Simulation summary

| compound | space group | system | method | result |
|---|---|---|---|---|
| Sr$_{2}$Rh$_{3}$PtGa$_{4}$ | P$\bar{4}$m2 | - | r2SCAN | lattice constant a 4.317 Å; lattice constant c 10.23 Å |
| ZrTaSi(001) | I4/mmm | 21.9 Å film | GAM | density of states within about 0.2 eV of the Fermi level 0.569 states/eV per atom |